Q: What does HSE06 hybrid DFT give for Na2Se2O7 (space group C2/c)?
A: The ΔHf is -1.04 eV per atom.
In experiments on Na2Se2O7 (phase not stated), the formation enthalpy is -1319.2 kJ/mol (single crystal, 298.15 K, from enthalpy of dissolution in water, solution calorimetry).

Task: estimate the PBEsol+DMFT at 600 K with a fixed double counting, paramagnetic result for Bi4Pd5CoSe4 (space group C2, No. 5) (double counting: fixed, bands: pbesol, kelvin: 600).
Answer: charge gap of the paramagnetic DMFT solution 0.0 eV, DMFT mass enhancement 1/Z 1.28, DMFT electronic specific heat coefficient per formula unit 13.5 mJ/(mol K²), DMFT long-time local moment along one axis in the paramagnetic state, maximum over sites 0.39 μB and maximum root-mean-square z component of the instantaneous local moment in DMFT 1.43 μB

Task: estimate the r2SCAN meta-GGA result for iron carbide (space group P6322, No. 182).
Answer: r²SCAN-calculated μ_0M_s 2.00 T, magnetocrystalline anisotropy field from self-consistent r2SCAN calculations 1.6 T, theoretical limit of the maximum energy product (self-consistent r2SCAN) 793 kJ/m³ and magnetic hardness parameter κ (self-consistent r2SCAN) 0.64

Task: estimate the r²SCAN+rVV10 result for SbS2 (space group C2/m) (no spin).
Answer: volume per atom 25.7 Å^3/atom

Q: What does r²SCAN+rVV10 give for WScP2 (space group P3, No. 143)?
A: The crystallographic density Dx is 7.19 g/cm³, the signed distance to the hull of all other phases (positive above) is 92 meV atom⁻¹, the cohesive energy Ec is 5.91 eV per atom and the density of states at the Fermi level is 0.31 per eV per atom.

Task: estimate the r2SCAN meta-GGA result for Co2CrNb (space group Fm-3m, No. 225).
Answer: ΔHf -0.04 eV per atom

Q: What does r2SCAN meta-GGA give for a (001)-oriented surface of Zn3CuRuNi (space group Amm2, No. 38) (NSP calculation)?
A: The surface energy γ is 1.74 J m⁻².

Task: estimate the r²SCAN+rVV10 result for La3MoAs5 (space group Pcca).
Answer: volume per atom 26.2 Å^3/atom

Task: estimate the r2SCAN meta-GGA result for a (110)-oriented surface of fluorite-type strontium bromide.
Answer: surface energy γ 0.23 J m⁻²

Q: What does r2SCAN meta-GGA give for Ba3MoOSe4 (space group Pnma)?
A: The ΔHf is -1.92 eV per atom.

Q: What does r²SCAN+rVV10 give for RhAg2SiSe5 (space group P-1, No. 2)?
A: The crystallographic density Dx is 6.31 g/cm³, the signed distance to the hull of all other phases (positive above) is 177 meV atom⁻¹, the cohesive energy Ec is 3.61 eV per atom and the density of states at the Fermi level is 0.20 per eV per atom.

Task: estimate the r2SCAN meta-GGA result for NbOsO4 (space group Pca21, No. 29).
Answer: volume per atom 11.1 Å^3/atom

Q: What does r2SCAN meta-GGA give for MnIr8 (space group I4/mmm)?
A: The volume per atom is 14.1 Å^3/atom.

Q: What does r2SCAN meta-GGA give for tetragonal silver indium sulfide?
A: The bulk elastic modulus is 59 GPa.
When AgInS2 (I-42d) is measured, the bulk modulus is 54.1 GPa (chalcopyrite).

Q: What does r²SCAN+D4 give for LiGa3GeBiSb (space group P3m1, No. 156)?
A: The shear modulus is 35 GPa and the Young's modulus (Y) is 86 GPa.

Q: What does r2SCAN meta-GGA give for Ba2SrIrO6 (space group C2/m)?
A: The ΔE for O2 release is 3.81 eV per molecule and the first-step weight loss due to O2 release is 4.1 %.